formula & space group & system & functional & result \\
\hline
Cd4Mg2S3Se3 & Cm, no. 8 & - & HSE06 & density ρ 5.530 g/cm3; mean nearest-neighbour distance 2.694 angstrom; cell parameter a 20.21 angstrom; b lattice parameter 3.888 angstrom; c-axis lattice parameter 6.736 angstrom; β (conventional cell) 109.4 deg \\
SrMg4Sc & F-43m & +0.8% uniaxial strain along [110] & r2SCAN & density ρ 2.349 g/cm3; mean nearest-neighbour distance 3.210 angstrom; shortest Sc–neighbor distance in the first coordination shell 3.563 angstrom; maximum distance from Sc to its first-shell neighbors 3.759 angstrom; average strain perpendicular to the loading direction -0.173 % \\
vanadium palladium silicide (V2PdSi2) & Immm, no. 71 & - & r2SCAN & density ρ 6.446 g/cm3; mean nearest-neighbour distance 2.428 angstrom; cell parameter a 3.788 angstrom; b lattice parameter 5.096 angstrom; c-axis lattice parameter 7.059 angstrom; mean distance d_avg of the 15 nearest atoms from the V site 2.862 angstrom \\
vanadium sulfide (VS2) & P6_3/mmc, no. 194 & - & r2SCAN+D3(BJ) & density ρ 3.694 g/cm3; mean nearest-neighbour distance 2.350 angstrom; cell parameter a 3.195 angstrom; c-axis lattice parameter 23.41 angstrom; mean distance d_avg of the 6 nearest atoms from the V site 2.350 angstrom \\